First-principles data

[PBEsol + defect scattering theory] cubic columbium (Nb) (Im-3m), off-center F_Nb: specific residual resistivity (dilute limit) = 5.60 μΩ cm per at.%
[PBEsol + defect scattering theory] cubic ruthenium monoaluminide (RuAl) (Pm-3m), nickel replacing aluminum (remark: not checked against measurements): specific residual resistivity (dilute limit) = 7.00 μΩ cm per at.%
[r2SCAN + defect scattering theory] NiAl (Pm-3m), Ir on Ni's site (remark: not checked against measurements): specific residual resistivity (dilute limit) = 3.44 μΩ cm per at.%
[PBEsol + defect scattering theory] cubic cobalt disilicide (CoSi2) (Fm-3m), tantalum replacing silicon (remark: not checked against measurements): specific residual resistivity (dilute limit) = 11.3 μΩ cm per at.%
[r2SCAN + defect scattering theory] tetragonal copper dialuminide (CuAl2) (I4/mcm), indium replacing copper (remark: not checked against measurements): isotropic average of the dilute-limit defect resistivity per at.% = 1.31 μΩ cm per at.%, residual resistivity increase per at.% of defects along [100], dilute limit = 1.35 μΩ cm per at.%, c-axis residual resistivity per atomic percent in the dilute limit = 1.22 μΩ cm per at.%
[PBEsol + defect scattering theory] tetragonal niobium trialuminide (Al3Nb) (I4/mmm), fluorine in an interstitial position, D022 structure (remark: not checked against measurements; only the initial slope, as a whole at.% may add far less; may not be converged with the cell's size): isotropic average of the dilute-limit defect resistivity per at.% = 29.7 μΩ cm per at.%
[RPBE + defect scattering theory] cubic scandium trialuminide (Al3Sc) (Pm-3m), sulfur in an interstitial position (remark: not checked against measurements; a host atom left its site as it relaxed): specific residual resistivity (dilute limit) = 24.1 μΩ cm per at.%
[r2SCAN + defect scattering theory] cubic elemental rhodium (Rh) (Fm-3m), bismuth on a lattice site: specific residual resistivity (dilute limit) = 3.69 μΩ cm per at.%
[LAK + defect scattering theory] Mo3Al (Pm-3n), Cu on Al's site (remark: not checked against measurements): specific residual resistivity (dilute limit) = 6.28 μΩ cm per at.%
[LAK + defect scattering theory] cubic Al3Lu (Pm-3m), aluminum-site vacancy (remark: not checked against measurements): specific residual resistivity (dilute limit) = 10.8 μΩ cm per at.%
[r2SCAN + defect scattering theory] cubic nickel disilicide (NiSi2) (Fm-3m), off-center Cl_Ni (remark: not checked against measurements; the real crystal may never be dilute in its defects): specific residual resistivity (dilute limit) = 42.1 μΩ cm per at.%
[PBEsol + defect scattering theory] MoSi2 (I4/mmm), off-center H on Si's site (remark: not checked against measurements; only the initial slope, as a whole at.% may add far less; may not be converged with the cell's size): isotropic average of the dilute-limit defect resistivity per at.% = 120 μΩ cm per at.%